Formula; System; Theory; Remark; Monolayer thickness (from the uncoated surface's top atom to the molecules', not counting H) [Å]
bare Rh(111); ordered monolayer of the carboxylic acid C12H25NO2 (R-COOH → RCOO* + ½ H2, R = 11-aminoundecyl), 4.02 molecules per nm², 1 per cell; rev-vdW-DF2; this kind of calculation missed its lab check; 13.6